Calculated properties

monoclinic MoAl (#8)
functional: r2SCAN
volumetric mass density: 6.711 g/cm3
average nearest-neighbor distance: 2.675 Å
lattice parameter a: 9.321 Å
lattice constant b: 3.347 Å
unit-cell edge length c: 6.198 Å
β (conventional cell): 109.3 °

orthorhombic Mn$_2$InB$_2$ (#65)
functional: HSE06
computed energy gap: 0.00 eV